First-principles data

Within MACE-MPA-0 (machine-learned potential), K₃TaNbSbO₉ (space group Amm2) (remark: doubtful: the cell and its end members may not have kept one structure) is found to have a mixing energy relative to K₃TaNb₂O₉ and K₃TaSb₂O₉ in the Cmmm structure of -7.306 meV per atom.